Computed values

CCuNS in P6₃mc, Re dopant on a Cu site (Re_Cu), 1 in every 8 substituted by DFT (r2SCAN) -> substitution energy 4.0 eV
WGe₂ (tungsten digermanide) in I4/mmm, Pt dopant on a W site (Pt_W), 1 in every 9 substituted by BLYP (remark: doubtful: it includes the strain energy of another functional's geometry) -> substitution energy 0.3 eV
CHf₂Tl MAX phase, B dopant on a C site (B_C), 1 in every 8 substituted by DFT (r2SCAN) -> substitution energy 1.1 eV
Ba2Au5Ag5 in Pmmm, Ca substituting for Ba (next to 12 Ag and 6 Au), 1 in 4 by SevenNet-0 (machine-learned potential) -> substitution energy 0.2 eV